1. monoclinic AgScI4 (#10): r2SCAN + spin-orbit coupling valence-band spin splitting Δv 0.00 meV, coefficient α of the SOC-induced valence-band spin splitting 0.00 eV Å, conduction-band spin splitting Δc 0.00 meV, spin-splitting strength α in the conduction band 0.00 eV Å
2. monoclinic BaAg2SnF8 (#10): r2SCAN + spin-orbit coupling valence-band spin splitting Δv 0.00 meV, coefficient α of the SOC-induced valence-band spin splitting 0.00 eV Å, conduction-band spin splitting Δc 0.00 meV, spin-splitting strength α in the conduction band 0.00 eV Å
3. rhombohedral Li2CdSnBr6 (#146): r2SCAN + spin-orbit coupling valence-band spin splitting Δv 37 meV, conduction-band spin splitting Δc 7 meV, spin-splitting strength α in the conduction band 0.17 eV Å
4. rhombohedral Na2Sn(BO3)2 (#148): r2SCAN + spin-orbit coupling valence-band spin splitting Δv 0.00 meV, coefficient α of the SOC-induced valence-band spin splitting 0.00 eV Å, conduction-band spin splitting Δc 0.00 meV, spin-splitting strength α in the conduction band 0.00 eV Å
5. monoclinic K2AcScTe4 (#10): r2SCAN + spin-orbit coupling valence-band spin splitting Δv 0.00 meV, coefficient α of the SOC-induced valence-band spin splitting 0.00 eV Å, conduction-band spin splitting Δc 0.00 meV, spin-splitting strength α in the conduction band 0.00 eV Å
6. K2AgNbS4 (Fddd): r2SCAN + spin-orbit coupling valence-band spin splitting Δv 0.00 meV, coefficient α of the SOC-induced valence-band spin splitting 0.00 eV Å, conduction-band spin splitting Δc 0.00 meV, spin-splitting strength α in the conduction band 0.00 eV Å
7. NaGa4I5 (I4/m): r2SCAN + spin-orbit coupling valence-band spin splitting Δv 0.00 meV, coefficient α of the SOC-induced valence-band spin splitting 0.00 eV Å, conduction-band spin splitting Δc 0.00 meV, spin-splitting strength α in the conduction band 0.00 eV Å
8. monoclinic CsVO(SO4)2 (#14): r2SCAN + spin-orbit coupling valence-band spin splitting Δv 0.00 meV, coefficient α of the SOC-induced valence-band spin splitting 0.00 eV Å, conduction-band spin splitting Δc 0.00 meV, spin-splitting strength α in the conduction band 0.00 eV Å
9. Ba2CaH6 (P-3m1): r2SCAN + spin-orbit coupling valence-band spin splitting Δv 0.00 meV, coefficient α of the SOC-induced valence-band spin splitting 0.00 eV Å, conduction-band spin splitting Δc 0.00 meV, spin-splitting strength α in the conduction band 0.00 eV Å
10. triclinic RbHg(HF2)F4 (#2): r2SCAN + spin-orbit coupling valence-band spin splitting Δv 0.00 meV, coefficient α of the SOC-induced valence-band spin splitting 0.00 eV Å, conduction-band spin splitting Δc 0.00 meV, spin-splitting strength α in the conduction band 0.00 eV Å
11. triclinic C13H8N2O5 (#2): r2SCAN + spin-orbit coupling valence-band spin splitting Δv 0.00 meV, coefficient α of the SOC-induced valence-band spin splitting 0.00 eV Å, conduction-band spin splitting Δc 0.00 meV, spin-splitting strength α in the conduction band 0.00 eV Å
12. GaGeO3 (P-31m): r2SCAN + spin-orbit coupling valence-band spin splitting Δv 0.00 meV, coefficient α of the SOC-induced valence-band spin splitting 0.00 eV Å, conduction-band spin splitting Δc 0.00 meV, spin-splitting strength α in the conduction band 0.00 eV Å